1. HgCd4STe4 in I-4: HSE06 calculated band-gap energy 1.27 eV
2. MgZn$_{4}$Se$_{4}$Te in Imm2, #44, (010) surface, 4.1 Å slab: HSE12 calculated band-gap energy 3.27 eV
3. La$_{3}$CoGa$_{3}$Ge$_{2}$ in P$\bar{6}$2m, #189, (10$\bar{1}$0) surface, 18.6 Å slab: HSE06 calculated band-gap energy 0.00 eV
4. Pd$_{2}$AuZn, (110)-cut slab, ca. 9 Å thick, outermost gold exchanged for silver: HSE06 calculated band-gap energy 0.00 eV